| formula | system | theory | remark | C_Q (e²qQ/h) of ¹⁷O [MHz] |
|---|---|---|---|---|
| amorphous InGaZnO4 of low density (5.24 g/cm³) | O atom (bonded to 2 Ga and 1 Zn; to 1 In and 2 Ga without the defect; 2.89 Å from the defect) at interstitial H (charge -1; as a hydroxyl; nearest metals Zn at 2.5 Å, In at 2.5 Å, In at 2.6 Å, Zn at 2.6 Å and In at 3.6 Å) | HSE06 on r²SCAN geometries | such values missed their lab check; a learned potential made the glass; metals trap two of the electrons, and in HSE06 such forms are almost never as stable as charge +1; includes a lasting rearrangement of the glass | 5.54 |